Calculated properties

TiNbO4, thin (110)-oriented layer, about 7 Å thick ({100} on the underlying tetragonal axes), with Se for the outermost O | hybrid DFT (HSE06) | density of states within about 0.2 eV of the Fermi level: 0.237 states/eV per atom
Ta2CoAl3(10-10) surface (No. 194), 8.8 Å film | DFT-PBEsol | surface energy: 2.24 J/m2